DFT results

r²SCAN+rVV10 gives the (N_O + O_N) defect complex in triclinic C10H12Cl2CuN4O2 (space group No. 2) (charge: 0) a swap energy ΔE_swap for two nearby atoms of 2.78 eV. r2SCAN predicts that the (Nb_Zn + Zn_Nb) defect complex in rhombohedral Nb6Zn7 (space group No. 166) (charge: 0) has a swap energy ΔE_swap for two nearby atoms of 1.43 eV. r2SCAN predicts that the (Sr_Zn + Zn_Sr) defect complex in orthorhombic SrZnO2 (space group No. 62) (charge: 0) has a swap energy ΔE_swap for two nearby atoms of 2.64 eV. r2SCAN gives the (Cr_Ge + Ge_Cr) defect complex in orthorhombic ScCr6Ge6 (space group No. 38) (charge: 0) a swap energy ΔE_swap for two nearby atoms of 2.01 eV. r2SCAN predicts that Ni and Si on each other's sites in HfNiSi (space group Pnma) (charge: 0) has a swap energy ΔE_swap for two nearby atoms of 2.45 eV. r2SCAN predicts that the (Bi_La + La_Bi) defect complex in rhombohedral La6BiO12 (space group No. 148) (charge: 0) has a swap energy ΔE_swap for two nearby atoms of 1.40 eV. r²SCAN+rVV10 gives the (Cd_Se + Se_Cd) defect complex in hexagonal CdSe (charge: 0) (remark: ends as another defect, in which an exchanged atom lies far from the site that it was given) a swap energy ΔE_swap for two nearby atoms of 5.09 eV. r2SCAN predicts that the interchange of one V atom and one Zr atom in tetragonal ZrV2Ga4 (space group No. 139) (charge: 0) has a swap energy ΔE_swap for two nearby atoms of 1.94 eV. r2SCAN predicts that Ge and Li on each other's sites in Li2Pr2Ge3 (space group Cmcm) (charge: 0) has a swap energy ΔE_swap for two nearby atoms of 0.94 eV. r2SCAN predicts that Fe and Sc on each other's sites in ScFe4P2 (space group P42/mnm) (charge: 0) has a swap energy ΔE_swap for two nearby atoms of 3.37 eV. r2SCAN gives the (In_Ta + Ta_In) defect complex in monoclinic Sr2InTaO6 (space group No. 12) (charge: 0) a swap energy ΔE_swap for two nearby atoms of 1.05 eV. r2SCAN gives Mg and Sc on each other's sites in Sc4MgPd5 (space group P4/mmm) (charge: 0) a swap energy ΔE_swap for two nearby atoms of 0.05 eV. r2SCAN predicts that the (Hf_Lu + Lu_Hf) defect complex in triclinic Lu4Hf3O12 (space group No. 2) (charge: 0) has a swap energy ΔE_swap for two nearby atoms of 0.23 eV. r²SCAN+rVV10 predicts that the (Ge_Se + Se_Ge) defect complex in orthorhombic GeSe2 (space group No. 43) (charge: 0) (remark: ends as another defect, in which an exchanged atom lies far from the site that it was given) has a swap energy ΔE_swap for two nearby atoms of 2.50 eV. r²SCAN+rVV10 gives the (In_Te + Te_In) defect complex in orthorhombic In2Te (space group No. 63) (charge: 0) a swap energy ΔE_swap for two nearby atoms of 0.42 eV. r²SCAN+rVV10 predicts that Be and Cu on each other's sites in CuBe2GaTe4 (space group I-42m) (charge: 0) has a swap energy ΔE_swap for two nearby atoms of 0.18 eV. r2SCAN predicts that Sn and Sr on each other's sites in Sr2SnO4 (space group Cmce) (charge: 0) has a swap energy ΔE_swap for two nearby atoms of 4.04 eV. r2SCAN gives the (Co_Mn + Mn_Co) defect complex in cubic Mn2CoAl (space group No. 216) (charge: 0) a swap energy ΔE_swap for two nearby atoms of 0.22 eV. r2SCAN predicts that the (Mg_Zr + Zr_Mg) defect complex in orthorhombic MgScZr2N4 (space group No. 74) (charge: 0) has a swap energy ΔE_swap for two nearby atoms of -0.26 eV. r2SCAN gives the (Fe_Pd + Pd_Fe) defect complex in orthorhombic FePd2Se2 (space group No. 72) (charge: 0) a swap energy ΔE_swap for two nearby atoms of 0.50 eV. r2SCAN gives the (Pt_Y + Y_Pt) defect complex in orthorhombic Y2Pt (space group No. 62) (charge: 0) a swap energy ΔE_swap for two nearby atoms of 3.52 eV. r²SCAN+rVV10 predicts that the (In_Te + Te_In) defect complex in tetragonal In2TeS2 (space group No. 109) (charge: 0) (remark: ends as another defect, in which an exchanged atom lies far from the site that it was given) has a swap energy ΔE_swap for two nearby atoms of 4.00 eV. r2SCAN predicts that the (Be_Sn + Sn_Be) defect complex in chalcopyrite BeSnP2 (charge: 0) has a swap energy ΔE_swap for two nearby atoms of 1.11 eV. r2SCAN gives Pt and Si on each other's sites in ErPt2Si2 (space group P4/nmm) (charge: 0) a swap energy ΔE_swap for two nearby atoms of 1.51 eV.